DFT results

crystal  symmetry  method  conduction-band effective mass along c [m₀]  electron effective mass along the a axis [m₀]  electron mass parallel to the b-axis [m₀]
orthorhombic Rb$_2$MnO$_3$  Cmcm  r2SCAN+U  1.5  13  34